Simulation summary

Compound, Symmetry, Theory, Mo quadrupolar coupling constant CQ (absolute value) [MHz], Frequency of the uppermost Mo NQR line [MHz]
orthorhombic CeZr2MoO8, Cmmm, r²SCAN+U, 9.38, 2.81